PtMn (space group P4/mmm)
functional: DFT-LDA
magnetic moment per atom: 0.00 μ_B/atom

MnVO<sub>4</sub> (space group Cmcm), [100] axis strained uniaxially by -1.5%
functional: DFT-LDA
magnetic moment per atom: 0.34 μ_B/atom

Eu<sub>6</sub>Pd<sub>6</sub>Si<sub>17</sub> (space group I-42m)
functional: PBE+U
magnetic moment per atom: 0.48 μ_B/atom

VNbS<sub>4</sub> (space group P-6m2), -1.2% equibiaxial strain in (0001)
functional: DFT-LDA
magnetic moment per atom: 0.07 μ_B/atom

Fe<sub>3</sub>GaBi (space group R-3m), +0.8% equibiaxial strain in (0001)
functional: DFT (PBEsol)
magnetic moment per atom: 1.27 μ_B/atom

FeCoB<sub>2</sub> (space group P2<sub>1</sub>/m)
functional: DFT (PBE)
magnetic moment per atom: 0.25 μ_B/atom

CoFe (space group Pm-3m)
functional: AM05
magnetic moment per atom: 2.25 μ_B/atom
expt.: saturation moment per atom = 2.5 μB (0 K)

FeNbSe<sub>4</sub> (space group P-6m2), [11-20] axis strained uniaxially by -0.75%
functional: DFT-LDA
magnetic moment per atom: 0.23 μ_B/atom